Calculated properties

Calculations on Sr2CoN2O8 (C2/m) (at 4 GPa) with DFT-PBEsol yield a magnetic moment per atom of 0.08 μB per atom.
Calculations on Al1 Fe2 Rh2 Si1 Ti2 (P$\bar{4}$m2, No. 115) (in the unit cell of Ti$_2$Fe$_2$Rh$_2$GaAl) with BEEF-vdW yield a magnetic moment per atom of 0.12 μB per atom.